A Zn atom (bonded to 4 O; 2.73 Å from the defect) at interstitial H (charge +1; as a hydroxyl; nearest metals Ga at 2.2 Å, Zn at 2.3 Å, Zn at 2.3 Å, Zn at 2.7 Å and Zn at 2.8 Å) in In-Ga-Zn oxide (amorphous, 1:3:6 metal atomic ratio) was studied in HSE06 on r²SCAN geometries (remark: such values missed their lab check; a learned potential made the glass; includes a lasting rearrangement of the glass), where its ⁶⁷Zn NMR quadrupolar coupling parameter C_Q equals 24.2 MHz.